Simulation summary

monoclinic Mo$_6$TaTi$_2$ (0 0 1) surface (C2/m, No. 12), t$_{film}$ = 8.2 Å by vdW-DF2 => calculated band gap 0.00 eV
cubic In$_2$NSc$_6$ (1 1 1) surface (Fm-3m, No. 225), t$_{film}$ = 15.4 Å by HSE06 => density of states within about 0.2 eV of the Fermi level 0.717 states/eV per atom
tetragonal AlPt$_3$ (P4/mbm, No. 127) by vdW-DF3-opt1 => density of states within about 0.4 eV of the Fermi level 0.538 states/eV per atom
tetragonal Au$_2$Pd$_9$Zr (P4/mmm, No. 123) by r2SCAN => lattice constant a 3.973 Å, lattice constant c 11.95 Å